RPBE//rev-vdW-DF2 gives dissociation of adsorbed SiF3CH3 into SiF2CH3* and F* on Si-terminated Mo5Si3(110) (remark: the reactant is unbound in this method, so this means little) an ETS − EIS, with the adsorbed reactant as initial state of 1.26 eV.
HSE06 hybrid DFT gives a tungsten-for-hafnium substitution complexed with interstitial oxygen in HfZrO4 (hafnium zirconate) (Pc, monoclinic) (polar orthorhombic phase, Hf and Zr in alternate (001) planes, charge -2, spin 1, about C1 symmetry, nucleus: Hf with 7 O at 2.04 to 2.25 Å, 3.59 Å from the atom with the most spin) (remark: hardly checked against measurements for such a metal; the isotropic part lacks core polarization) a ¹⁷⁷Hf A-tensor eigenvalue of smallest magnitude of 6.22 MHz, a ¹⁷⁷Hf HFC principal value Aii (second largest in magnitude) of 6.47 MHz and a ¹⁷⁷Hf principal hyperfine coupling constant (largest in magnitude) of 7.49 MHz.
ωB97X-D3(BJ) gives the gas-phase oxidative addition Ir(Me-amd)(CO)2 + Si2H6 → Ir(Me-amd)(SiH3)2(CO)2 (Me-amd: N,N'-dimethylacetamidinate) a net atomic charge of Ir in the product from Hirshfeld population analysis of 0.08 e.
ωB97M-V//ωB97X-D3(BJ) gives the gas-phase ligand exchange Ni(acac)2 + Si2H6 → NiH(acac) + CH3C(O)CHC(CH3)OSiH2SiH3 (acac: acetylacetonate) (remark: not checked against measurements; a ground state's spin is unsure) a ΔrH(298 K) of 132.6 kJ/mol, a Gibbs free energy of reaction at 100 °C and 1 bar of 122.1 kJ/mol, a Gibbs free energy of reaction at 200 °C and 1 bar of 118.9 kJ/mol, a Gibbs free energy of reaction at 300 °C and 1 bar of 115.5 kJ/mol and a Gibbs free energy of reaction at 400 °C and 1 bar of 112.0 kJ/mol.
PBEsol on HSE06 geometries gives a titanium-for-zirconium substitution complexed with the fluorine interstitial in monoclinic zirconium oxide (charge -2, spin 1/2, about C1 symmetry, nucleus: Ti with 7 O at 1.97 to 2.44 Å, part of the defect and with the most spin) a N↑ − N↓ in the atom's Voronoi cell of 0.784 electrons.
DFT-LDA gives perovskite BaZrO3:Mg,W (1 Mg_Zr + 1 W_Zr per 8 f.u.) (zero-stress geometry in C2/m, lowest-energy atomic arrangement found, axes chosen so that apc ≤ bpc ≤ cpc) (remark: not checked against measurements) an a of 4.111 angstrom, a b-axis lattice constant of 4.111 angstrom, a cell length c of 4.128 angstrom, a volume per f.u. of 69.75 Å3, an average bond angle at the anions bridging octahedra of 172.4 ° and a maximum deviation of the cell angles from 90° of 0.1 °.
CCSD(T)//ωB97X-D3(BJ) predicts that the gas-phase ion-pair formation e⁻ + VEtCl3 → VEtCl2⁺ + Cl⁻ + e⁻ (remark: not checked against measurements; some of this molecule's thresholds have a large triples correction) has a thermochemical threshold at 0 K of 7.97 eV.
r2SCAN+rVV10 predicts that 1T-TiS2 monolayer, free-standing, with one top-side S point vacancy and one Zr atom (adsorbed from above, 47-atom sheet supercell) has a work function on the adatom side of the sheet of 4.86 eV.
DD-PBE0 on HSE06 geometries gives a copper-for-lanthanum substitution in hexagonal lanthanum(III) oxide (spin-1/2 center with charge -1, near-Cs symmetry) a sum of Cu atomic spin populations of 0.66 electrons, a sum of La atomic spin populations of 0.01 electrons and a sum of O atomic spin populations of 0.34 electrons.
rev-vdW-DF2 predicts that N2H4 adsorbed on Ir(111) precovered with 1.2 (EtCp) per nm² (1.61 nm² cell) has a q_Bader(ads) of 0.21 e, a Δφ on adsorption of -0.19 eV and an upper end of the adsorbate's harmonic vibrational spectrum of 3378 cm^-1.
HISS predicts that Cl on O's site in amorphous In-Ga-Zn oxide (In:Ga:Zn = 1:3:2) (at an O site originally bonded to Ga at 1.79 Å, Zn at 1.94 Å, Zn at 2.10 Å, In at 2.41 Å) (remark: a learned potential made the glass; not checked against measurements; one site in one model; includes a lasting rearrangement of the glass) has an O vacancy filling energy relative to ½Cl2 (q = 0 empty, q = +1 filled, EF at the CBM, negative if exothermic) of -0.18 eV.
r2SCAN+rVV10 gives HfO2 in the tetragonal P42/nmc structure with La replacing 6.25% of the cations, charge-balanced by vacancies on 1.56% of the O sites (polar-phase (111) in-plane lattice, ε∥ = -2%, this phase in its lowest-energy epitaxial orientation, single quasirandom Hf30La2O63 supercell) (remark: this method missed its lab check; the tetragonal cell is distorted, and is tetragonal only on average) an energy difference from the polar Pca2_1 film, E − E_film(Pca2_1) of 11.8 meV per formula unit.
ωB97X-D3(BJ) gives gaseous CoF(iPr-amd)⁻ (triplet, anion of: (N,N'-diisopropylacetamidinato)fluorocobalt) a R_Co–F of 1.842 angstrom, a minimum Co–N distance between central atom and ligand of 1.955 angstrom, a longest centre–ligand distance r_max(Co–N) of 2.633 angstrom, a narrowest F–Co–N angle of 131 °, a largest F–Co–N bond angle of 173 ° and a bond angle ∠(N–Co–N) of 57 °.
PBEsol on HSE06 geometries gives Li on Mg's site next to Li on Mg's site in MgO (Fm-3m) (charge -1, spin 1/2, about C2v symmetry, nucleus: O with 6 Mg at 2.10 to 2.17 Å, 2.78 Å from the atom with the most spin) (remark: HSE06, which gave the structure, may spread the hole too far) an a_iso(¹⁷O) of -6.46 MHz, a ¹⁷O anisotropic HFCC A_aniso (A∥ = A_iso + 2A_aniso) of -16.2 MHz, a ¹⁷O quadrupole coupling constant of -1.80 MHz and a N↑ − N↓ in the atom's Voronoi cell of 0.103 electrons.
DD-r2SCAN gives a vanadium-for-zinc substitution in wurtzite zinc monoxide (minimum-energy configuration at every charge state) (remark: not checked against measurements) a ΔV_rel (q = +2, EF = EV) of 6.2 Å3, an Ω_rel for q = +2 with EF at the conduction-band minimum of 11.1 Å3, a rate of change of the formation energy with equibiaxial tensile strain in (001), charge +2, Fermi level at the top of the valence band of -101 meV/%, a strain derivative of the defect formation energy for uniaxial stress along [100] (tensile strain positive), charge state +2, EF at the VBM, minimum over defect orientations of -31 meV/% and a max ∂E_form/∂ε for [100] uniaxial stress, tension positive, maximum taken over orientations, charge state q = +2, εF = VBM of -21 meV/%.
PBEsol on HSE06 geometries predicts that a silicon-for-hafnium substitution complexed with the hydrogen interstitial in ferroelectric orthorhombic hafnium dioxide (charge 0, spin 1/2, about C1 symmetry, nucleus: Hf with 7 O at 2.09 to 2.28 Å, 3.29 Å from the atom with the most spin) (remark: this charge is never the stable one; the electron may be partly the host's own) has a N↑ − N↓ in the atom's Voronoi cell of 0.005 electrons.
LAK on r2SCAN geometries predicts that an O atom (bonded to 2 In and 2 Zn; 3.37 Å from the defect) at an O vacancy with one H 2.0 Å away (charge -1; as H on metal; the missing O was bonded to 1 In, 1 Ga and 1 Zn; the metals nearest to the vacant site are Zn at 1.6 Å, Ga at 1.7 Å, In at 2.3 Å, Zn at 3.4 Å and In at 3.4 Å) in amorphous In-Ga-Zn oxide (In:Ga:Zn = 5:1:6) (remark: such values missed their lab check; a learned potential made the glass; it may ionize in a larger cell; metals trap two of the electrons, and in HSE06 such forms are almost never as stable as charge +1; the sign means little, as η is near 1) has a ¹⁷O quadrupolar coupling constant C_Q of 3.19 MHz.
r2SCAN+rVV10 gives Pt_2 on clean C54 TiSi2(001) (lowest-energy configuration found, surface reaction allowed) (remark: may include a change of the surface itself; it reacts with the surface, and a lower structure may well be missing; the thin slab distorts; the surface is metastable, as it has a lower form) a min. d(Pt–Pt), intracluster of 3.05 angstrom, a minimum distance to surface Si atoms of 2.28 angstrom, a Bader net charge on the supported cluster (positive = electron-deficient) of -2.70 e, a total Hirshfeld spin moment of the cluster of 0.0 Bohr magnetons and an adhesion energy relative to the free cluster frozen in its supported geometry (positive = bound) of 12.52 eV.
r2SCAN meta-GGA predicts that TiAl (P4/mmm) (L10 structure, in shear on (001) along [100], other stresses relaxed) (remark: run without spin, though a magnetic state lies lower at the highest stress) has a d(Ti–Al) of the most stretched bond at shear strain γ = 17.5% of 3.191 angstrom.
rev-vdW-DF2 predicts that the band of the antisymmetric Ru-O stretch of O bonded to C and three Ru (mixed with the skeletal bend at Ru bonded to O and 9 Ru; 2 modes per cell) at the reacting site before the step OMe* → O* + CH3* (earlier: OMe is adsorbed alone) on bare Ru(0001) (1.0 nm² cell) (remark: not checked against measurements) has an IR band intensity per simulation cell (electric field along the surface normal) of 0.1 km/mol.
PBE0-D3(BJ)//ωB97X-D3(BJ) predicts that gaseous PtMe2(PMe3) (name: dimethyl(trimethylphosphine)platinum) (remark: not checked against measurements) has an ionization energy without geometry relaxation of 7.60 eV, an adiabatic ionisation energy of 6.96 eV, a vertical EA of 0.18 eV, an EA (adiabatic) of 0.35 eV and a vertical photodetachment energy of the anion of 0.63 eV.
rev-vdW-DF2 gives the reaction SiHCl3* → SiHCl2* + Cl* on Si-terminated TaSi2(10-12) precovered with 6.5 I per nm² (1.53 nm² cell) (remark: this method missed its lab check on clean surfaces' barriers; the surface itself rearranges; the layer rearranges into a higher form than its reference, and a lower one may exist; an adsorbed state may be short-lived; the search may have missed a lower arrangement of the layer) an Ea,rev (from separately adsorbed products) of 1.65 eV.
transition-state theory on r2SCAN+rVV10 predicts that a single W adatom on Cu(111) with Ga in a quarter of its top layer (remark: not checked against measurements; functionals disagree on its spin; the added element's arrangement is assumed; the prefactor is assumed, and may be tenfold off) has a rate per path of the adatom exchange mechanism with a surface-layer atom at 25 °C of 95 s⁻¹, a rate per path of the adatom exchange mechanism with a surface-layer atom at 100 °C of 10000 s⁻¹, a rate per path of the adatom exchange mechanism with a surface-layer atom at 250 °C of 2.1e+06 s⁻¹ and a rate per path of the adatom exchange mechanism with a surface-layer atom at 400 °C of 4e+07 s⁻¹.
rev-vdW-DF2 predicts that the band of the Si-O stretch of OH bonded to Si (the 3rd highest in wavenumber of 3 such; one mode per cell) at the reacting site before the step O-H* + O-SiMe2(NMe2)* → (O)2SiMe2* + HNMe2 (earlier: SiMe2(NMe2)2 binds at O-H and loses NMe2 as HNMe2) on SiO2 (amorphous, surface OH: 4.1 nm⁻²) (1.5 nm² supercell) (remark: such values missed their lab check in r2SCAN+rVV10; one small patch, and a learned potential made the glass) has an ω_harm of 904 cm^-1.
RPBE ΔSCF on r2SCAN+rVV10 geometries gives a Cl atom (in Cl4Mo; bonded to Mo, and to Pd of the surface; one of 4 alike) of the adsorbed product of the step MoCl5 → MoCl4* + Cl* on bare Pd(111) surface (adsorbed at an areal density of 0.95/nm²) (remark: not checked against measurements; may be in another magnetic state; the product may have lower forms) a ΔBE(Cl 2p3/2) vs. Cl bonded to H in HCl(g) (adsorbate-free surface work function Φ added) of -4.36 eV.
rev-vdW-DF2 gives an ordered monolayer of the alcohol C18H38O (R-OH → RO* + H*, R = octadecyl, H* on a surface anion) on adsorbate-free α-Al2O3(1-102) (packing density 2.74 molecules/nm², 2 per supercell) (remark: not checked against measurements) a reaction energy per molecule relative to the uncoated surface and gas-phase molecules (negative = favorable) of -3.17 eV and a reaction energy per unit area relative to the uncoated surface and gas-phase molecules (negative = favorable) of -8.7 eV/nm².
HSE06 on r2SCAN geometries gives an O atom (bonded to 2 Ga and 1 Zn; 2.98 Å from the defect) at an O vacancy (charge 0; the missing O was bonded to 3 Ga and 1 Zn; nearest metals Ga at 1.6 Å, Ga at 1.7 Å, Ga at 2.1 Å, Zn at 2.4 Å and Ga at 3.1 Å) in a-GaZnO (Ga:Zn = 1:2) (remark: such values missed their lab check; a learned potential made the glass) a ¹⁷O quadrupolar coupling constant C_Q of 6.34 MHz.
DFT-LDA predicts that rutile-type TiO2 with 1 Gd and 1 Ta substituted on the Ti sublattice per 16-formula-unit cell (energetically preferred among the configurations studied, no residual stress, space group No. 8 (Cm), a ≤ b (ideal rutile host axes), monodomain at 0 K with strain held fixed) (remark: the same calculation in r2SCAN+rVV10 missed its lab check; the rutile cell can't hold a distortion that may lower it; a very soft mode makes the permittivity uncertain along one axis; functionals disagree on how polar it is; the cell is polar, so this may be a frozen ferroelectric's response; undoped rutile TiO2 comes out much too soft) has a lowest principal static dielectric constant of 169, a middle eigenvalue of the static dielectric tensor of 415 and a static dielectric constant κ along the highest-permittivity principal axis of 1110.
ωB97M-V//ωB97X-D3(BJ) gives the gas-phase dissociation NbF4(NEtMe)⁻ → NbF3(NEtMe)⁻ + F (remark: not checked against measurements) a ΔE of dissociation at 0 K of 6.01 eV.
r2SCAN+rVV10 gives an unsupported 2-cation-layer slab model of the rutile (P42/mnm) SnO2 (110) surface (before adsorption) (remark: the same calculation in HSE06 missed its lab check; the k-mesh can miss a band edge) a mean bulk-based ionization potential (IP) of the top and bottom surfaces of 8.34 eV.
r2SCAN with half a core hole gives an O atom (of a hydroxyl; neighbours Zn at 2.09 Å (which has 4 O), In at 2.16 Å (6 O), In at 2.32 Å (5 O); H at 0.995 Å; 1.0 Å from the defect) at interstitial H (charge +1; as a hydroxyl; nearest metals Zn at 2.5 Å, Zn at 2.5 Å, In at 2.7 Å, In at 2.7 Å and In at 2.7 Å) in In-Ga-Zn oxide (amorphous, 1:1:2 metal atomic ratio) (1 eV line broadening, absolute energy scale set by the measured peak of ZnO) (remark: such values missed their lab check; a learned potential made the glass; includes a lasting rearrangement of the glass) a rising-edge energy at 0.25 Mb in the O K-edge absorption spectrum of 533.20 eV, an O K-edge absorption centroid position in the 528–548 eV window of 539.82 eV and an O K-edge absorption peak energy (single peak) of 540.3 eV.
rev-vdW-DF2 predicts that the reaction SiH4* → SiH3* + H* on Si-terminated MnP-type RhSi(011) (axes b < a < c) precovered with 4.4 PF3 per nm² (1.58 nm² surface supercell) (remark: this method missed its lab check on clean surfaces' barriers; no saddle was found on the path) has a height of the proposed path's energy maximum above the individually adsorbed products of 0.45 eV.